Computed values

Formula, Symmetry, Case, Method, Remark, Result
hexagonal La2Rh3Ge, P63/mmc, "neutral point defect Vac_Ge, 36 atoms/cell", r²SCAN+SOC, -, "near-Fermi-level density of states (DOS, window half-width ≈ 0.4 eV) 0.602 states/eV per atom"
rhombohedral Ta4Mo2RuCo, R-3m, -, HSE06, -, "near-Fermi-level density of states (DOS, window half-width ≈ 0.4 eV) 0.289 states/eV per atom; spin polarization near E_F 23.72 %; max. atomic spin moment m_s 1.837 Bohr magnetons"
monoclinic La3IrPt2, C2/m, "point defect Ag_Pt (site 2 of 2), sublattice concentration 1/12", LDA, -, "near-Fermi-level density of states (DOS, window half-width ≈ 0.4 eV) 0.627 states/eV per atom"
BaAu3Si, I4mm, "neutral Au vacancy (9-fold site), 25-atom cell", MGGAC, -, "near-Fermi-level density of states (DOS, window half-width ≈ 0.4 eV) 0.364 states/eV per atom"
hexagonal W4Mo3C7, P-6m2, -, HSE06, -, "near-Fermi-level density of states (DOS, window half-width ≈ 0.4 eV) 0.129 states/eV per atom; polycrystalline shear modulus in the Voigt-Reuss-Hill approximation 297.9 GPa; Young's modulus E in the Hill approximation 719.6 GPa; second-order elastic constant C11 739.9 GPa; second-order elastic constant C12 259.9 GPa; second-order elastic constant C13 172.5 GPa"
C14 TaV2, -, "neutral point defect Va_Ta, 36 atoms/cell", r²SCAN+SOC, -, "near-Fermi-level density of states (DOS, window half-width ≈ 0.4 eV) 1.059 states/eV per atom"
Ru3Co3Ni2Al4, P2/m, -, GGA-PBEsol, -, "near-Fermi-level density of states (DOS, window half-width ≈ 0.4 eV) 0.981 states/eV per atom; spin polarization near E_F -7.10 %; max. atomic spin moment m_s 0.778 Bohr magnetons"
cubic perovskite BaNbO3, -, "point defect Ta_Nb, sublattice concentration 1/8", rSCAN, "doubtful: the k-mesh, or the interpolation on it, may be too coarse", "near-Fermi-level density of states (DOS, window half-width ≈ 0.4 eV) 0.283 states/eV per atom"
rhombohedral ScMnNi3Cu3, R3, -, SCAN+rVV10, -, "near-Fermi-level density of states (DOS, window half-width ≈ 0.4 eV) 0.543 states/eV per atom; spin polarization near E_F -8.12 %; max. atomic spin moment m_s 3.955 Bohr magnetons"
trigonal Ba3LaSn2O9, P-3m1, "neutral point defect La_Ba (site 2 of 2), 30 atoms/cell", HSE06, -, "near-Fermi-level density of states (DOS, window half-width ≈ 0.4 eV) 0.533 states/eV per atom"
trigonal BaAlP2O8, P-3m1, "point defect Te_P, 16.7% Te substitution", MS-PBEl, -, "near-Fermi-level density of states (DOS, window half-width ≈ 0.4 eV) 0.490 states/eV per atom"
NiAs-type TiS, -, "point defect Au_Ti, sublattice concentration 1/18", HSE06, -, "near-Fermi-level density of states (DOS, window half-width ≈ 0.4 eV) 0.479 states/eV per atom"
AlB2-type TiB2, P6/mmm, -, LAK, -, "near-Fermi-level density of states (DOS, window half-width ≈ 0.4 eV) 0.129 states/eV per atom"
Hf2VN3, P-3m1, "neutral Hf-on-V antisite, 24-atom cell", HSE06, doubtful, "near-Fermi-level density of states (DOS, window half-width ≈ 0.4 eV) 0.272 states/eV per atom"
Sc6S5, C2/m, -, LDA, -, "near-Fermi-level density of states (DOS, window half-width ≈ 0.4 eV) 0.519 states/eV per atom"
GaAl2N2As, P1, -, HSE06, -, "near-Fermi-level density of states (DOS, window half-width ≈ 0.4 eV) 0.037 states/eV per atom"
trigonal Y2HfN3, P-3m1, "point defect Sn_Hf, sublattice concentration 1/4", MS1, -, "near-Fermi-level density of states (DOS, window half-width ≈ 0.4 eV) 0.219 states/eV per atom"
monoclinic Bi4Se2S, C2/m, -, PBEsol+D3(BJ), -, "near-Fermi-level density of states (DOS, window half-width ≈ 0.4 eV) 0.159 states/eV per atom"
cubic Cu7Si, Fm-3m, "point defect Ga_Si, sublattice concentration 1/4", HSEsol, -, "near-Fermi-level density of states (DOS, window half-width ≈ 0.4 eV) 0.199 states/eV per atom"
tetragonal Y2Ru3PtSi4, P-4m2, "neutral point defect Vac_Ru (site 1 of 3), 30 atoms/cell", GGA-PBEsol, -, "near-Fermi-level density of states (DOS, window half-width ≈ 0.4 eV) 0.470 states/eV per atom"
tetragonal ZrV4Ru5, P4/mmm, "neutral point defect H_i, 40 atoms/cell", r²SCAN+rVV10, -, "near-Fermi-level density of states (DOS, window half-width ≈ 0.4 eV) 1.004 states/eV per atom"
Ti4C3Ge, P63/mmc, -, HISS, -, "near-Fermi-level density of states (DOS, window half-width ≈ 0.4 eV) 0.221 states/eV per atom"
monoclinic Hf8C3N2, C2/m, "neutral point defect Vac_C (site 2 of 2), 26 atoms/cell", GGA-PBEsol, -, "near-Fermi-level density of states (DOS, window half-width ≈ 0.4 eV) 0.513 states/eV per atom"
Zr6MnIn2, P-62m, -, LDA, -, "near-Fermi-level density of states (DOS, window half-width ≈ 0.4 eV) 1.129 states/eV per atom"
monoclinic Y2Ir3Si5, C2/c, "point defect Pb_Si (site 1 of 3), sublattice concentration 1/20", r²SCAN, -, "near-Fermi-level density of states (DOS, window half-width ≈ 0.4 eV) 0.315 states/eV per atom"
tetragonal Mg3Zr, P4/mmm, "neutral point defect Vac_Mg (next to 12 Mg), 48 atoms/cell", LDA, -, "near-Fermi-level density of states (DOS, window half-width ≈ 0.4 eV) 0.680 states/eV per atom"
Hf5ZrTi2N4, P1, "B substituting for N (next to 3 Hf, 2 Ti and 1 Zr), 1 in 12", r²SCAN, -, "near-Fermi-level density of states (DOS, window half-width ≈ 0.4 eV) 0.429 states/eV per atom"
ZrAuCu4, F-43m, "neutral Cu vacancy, 24-atom cell", HSE06, -, "near-Fermi-level density of states (DOS, window half-width ≈ 0.4 eV) 0.323 states/eV per atom"
rhombohedral La8Bi3Te4Se, R-3m, "neutral point defect Se_Te (site 1 of 2), 32 atoms/cell", HSE06, -, "near-Fermi-level density of states (DOS, window half-width ≈ 0.4 eV) 0.451 states/eV per atom"
tetragonal HfZr2C3, I4/mmm, -, MS0, -, "near-Fermi-level density of states (DOS, window half-width ≈ 0.4 eV) 0.135 states/eV per atom"
monoclinic Nb3B4, C2/m, "point defect Ag_Nb (12-fold site), sublattice concentration 1/15", HSE12s, -, "near-Fermi-level density of states (DOS, window half-width ≈ 0.4 eV) 0.195 states/eV per atom"
orthorhombic WMo2VTe8, Pmm2, "point defect I_Te (site 3 of 4), sublattice concentration 1/16", r²SCAN+rVV10, -, "near-Fermi-level density of states (DOS, window half-width ≈ 0.4 eV) 0.159 states/eV per atom; spin polarization near E_F -31.66 %; total spin moment m_s of the cell 1 Bohr magnetons; max. atomic spin moment m_s 1.269 Bohr magnetons"